DFT results

Compound, Case, Method, Remark, "Integrated IR absorption intensity per cell, polarised along the surface normal [km/mol]"
amorphous SiO2 surface model (OH coverage = 4.1 nm⁻²), "band of the twist of CH2 bonded to C and N (mixed with the rock of CH3 bonded to C; the lower in wavenumber of 2 such; one mode per cell) at the reacting site before the step O-H* + (O)2Hf(NEtMe)2* → (O)3Hf(NEtMe)* + HNEtMe (earlier: Hf(NEtMe)4 binds at O-H and loses NEtMe as HNEtMe, then the grafted group loses NEtMe as HNEtMe to another O-H), cell area 1.5 nm²", DFT (PBEsol), "not checked against measurements; one small patch, and a learned potential made the glass", 0.8